- Ta$_3$CN$_2$ [P$\bar{6}$m2], Sb-for-Ta substitution (SbTa) (next to 6 N), 1 in every 12 substituted: PBE (remark: doubtful) substitutional energy 5.7 eV